Simulation summary

- Ti2CoNiPt4Al4 (space group Cm): r²SCAN+rVV10 (remark: doubtful: it includes the strain energy of another functional's geometry) energy of mixing from TiCoPt2Al2 and TiNiPt2Al2 in the Amm2 structure 0.065 meV/atom